Within DFT-r2SCAN, an O atom (bonded to 1 Ga and 2 Zn at 1.83 to 1.93 Å) in a-InGaZnO₄ (cooling rate 3 K/ps) (non-defective cell, melt-quench realization 1) (remark: such values missed their lab check; a learned potential made the glass) is found to have a ¹⁷O C_Q of 3.32 MHz and a quadrupole asymmetry parameter η of 0.28.